rock-salt vanadium(IV) carbide; PBEsol; crystal density 5.957 g/cm3; mean nearest-neighbor separation 2.063 Å; unit-cell parameter a 4.125 Å; minimum distance from V to any other atom 2.063 Å; vs expt.: density = 5.77 g/cm³ (face-centred cubic), a = 4.182 Å (293 K)
CoPd2 (space group Cmcm); HSE06; calculated Eg 0.00 eV
BaSrHf₂O₆ (space group Fm3̄m); PBEsol; electron effective mass m* 0.47 m₀
Sn₄SiGe₃ (space group R3m), +1.5% uniaxial strain along [0001]; LAK; density of states N(E) averaged over approximately EF ± 0.2 eV 0.096 states/eV per atom; elastic strain energy 2.069 meV per atom; uniaxial stress σ (positive in tension) 1.417 GPa
stannite-type Cu₂HgSnS₄, at 6 GPa; HSE06; threshold energy for strong absorption (10 per micrometer) 2.030 eV; power reflection coefficient at 589 nm 27.66 %; n(589 nm) 3.128; extinction coefficient k at 589 nm 0.503; n(193 nm) 2.399; extinction coefficient k at 193 nm 1.719
Rh₄Zn₃P (space group I4/mmm); PET-MAD-S 1.6 (machine-learned potential); elastic tensor component C44 70.14 GPa; isotropic Poisson ratio (VRH) 0.320; vL (polycrystal) 5.300 km s⁻¹; polycrystalline shear wave velocity 2.728 km s⁻¹; ΘD (elastic) 386.4 K
Y₄P₃Bi (space group Pm3̄m); r2SCAN; power reflection coefficient at 589 nm 36.31 %; n(589 nm) 3.285; extinction coefficient k at 589 nm 1.506; n(193 nm) 1.681; extinction coefficient k at 193 nm 2.052
Au₂Ag₆Sb (space group Immm); PBEsol (remark: doubtful); density of states N(E) averaged over approximately EF ± 0.2 eV 0.248 states/eV per atom
WCo₂ (space group Fd3̄m), spins alternating (001) planes; TM (remark: doubtful: it includes the strain energy of another functional's geometry); energy relative to the ferromagnetically initialized state 0.97 meV per Co atom
C₅H₉Cl₄Hg₂NO₂ (space group P1); rVV10 (remark: doubtful: the cell isn't fully relaxed); ΔEf -0.51 eV per atom
C₁₂H₄F₄Br₂O₂ (space group P1̄); PET-MAD-S 1.6+D3(BJ) (machine-learned potential); bulk modulus 11 GPa
Ca₈Pd (space group Fm3̄m); PET-OMat-S (machine-learned potential); atomic volume 39.4 Å3/atom
InB₃N₂As₂ (space group Pmm2); LAK (remark: doubtful: it includes the strain energy of another functional's geometry); ΔEf 0.27 eV per atom
HfPd₂Cu (space group I4/mmm); TPSS (remark: doubtful: it includes the strain energy of another functional's geometry); ΔEf -0.64 eV per atom
Fe₅S₆ (space group P3̄1c); PET-OMat-S (machine-learned potential); bulk modulus 97 GPa
MgCdGe₂P₃As (space group P1); MACE-MPA-0 (machine-learned potential); bulk modulus 65 GPa
Mn₃Pd₁₁ (space group C2/m); PBEsol; ΔEf -0.14 eV per atom
Cu2CdSnS3Se (space group Cc); r2SCAN; ΔEf -0.43 eV per atom
α-niobium(IV) oxide, -1% biaxial strain in the (001) plane; HSE06; calculated lowest direct bandgap 1.606 eV; elastic strain energy 2.972 meV per atom; avg. in-plane stress (+ = tension) -4.008 GPa
La₄Y₂Ge₃Se₃ (space group C2/m); r2SCAN+D3(BJ)+SOC; density of states N(E) averaged over approximately EF ± 0.4 eV 0.313 states/eV per atom
NbP₂ (niobium diphosphide) (space group C2/m), +2% biaxial strain in the (001) plane; optB88-vdW; elastic strain energy 10.87 meV per atom; avg. in-plane stress (+ = tension) 5.080 GPa
Ba₂CaSb₂ (space group P3̄m1); PBEsol; G_VRH 10.18 GPa; Young's modulus E in the Hill approximation 27.32 GPa; elastic tensor component C11 43.81 GPa; elastic tensor component C12 28.28 GPa; elastic tensor component C13 16.60 GPa
ZnLuAlSeTe3 (space group P1); MACE-MPA-0 (machine-learned potential); bulk modulus 26 GPa
La6GeBi2 (space group Amm2); LDA (remark: doubtful: it includes the strain energy of another functional's geometry); ΔEf -0.71 eV per atom
L1₁-ordered PtCu, +0.8% biaxial strain in the (10-10) plane; r2SCAN+rVV10; calculated Eg 0.00 eV
Pt₄ZrSTe₉ (space group Cm); r2SCAN+rVV10; density of states N(E) averaged over approximately EF ± 0.4 eV 0.245 states/eV per atom
Zr₆SnBi₂ (space group P6̄2m); PET-OMat-S (machine-learned potential); bulk modulus 99 GPa
CaSiP2O8 (space group C2/c); HSE06; calculated lowest direct bandgap 7.924 eV; median photon energy of the optical transitions 14.57 eV
Pt8Li (space group I4/mmm), on the lattice of Pt8Cu; HSE06; calculated Eg 0.00 eV
Hf₂FeIr₃ (space group Cmmm), +1.5% uniaxial strain along [001], other dimensions held; PBEsol; density of states N(E) averaged over approximately EF ± 0.2 eV 0.783 states/eV per atom; DOS spin polarization near EF -36.50 %; highest spin moment of any atom 2.094 μ_B; elastic strain energy 3.962 meV per atom; uniaxial stress σ (positive in tension) 5.303 GPa
NbPt5Cu2 (space group I4/mmm); PET-OMAD-S (machine-learned potential) (remark: without LO-TO splitting); highest phonon wavenumber at q = 0 (without LO–TO splitting) 215 1/cm
Co₂C (dicobalt carbide) (space group P3̄1m); PBEsol+DMFT; calculated Eg 0.00 eV